AM05 gives neutral v_Ga in hexagonal Hf6PdGa2 (P-62m, hexagonal) (supercell size: 27 atoms, reference: pure elements) (remark: doubtful: it includes the strain energy of another functional's geometry) a formation energy of 3.62 eV.

DFT (r2SCAN) predicts that orthorhombic Ti5Ge (Cmmm, orthorhombic) has a formation energy of -0.28 eV/atom.

r2SCAN+SOC predicts that As_Cu in NiAs-type SnCu (1/16 substitution) has a density of states within about 0.4 eV of the Fermi level of 0.343 states/eV per atom.

DFT-PBEsol predicts that monoclinic nickel pyrovanadate (C2/m, monoclinic) has a largest spin moment on one atom of 1.485 μB.

DFT-PBEsol gives rhombohedral Sc3S2 (11-20) (R-3m, rhombohedral) (thickness t = 7.1 Å) a surface energy of 1.26 J/m2.

DFT-PBEsol gives tetragonal FeCo5Ga4 (110) (P4/mmm, tetragonal) (thickness t = 6.0 Å) a surface energy of 1.93 J/m2.

DFT-PBEsol predicts that a (11-20) film of Y2CuAs2 (thickness ≈ 8 Å, indices referred to the ordered cell, Li substituted for the outermost Cu) has a density of states within about 0.2 eV of the Fermi level of 0.490 states/eV per atom.

DFT-PBEsol gives Nb_Al in A15 Mo3Al (Pm-3n, cubic) (12.5% Nb doping) a density of states within about 0.4 eV of the Fermi level of 0.496 states/eV per atom.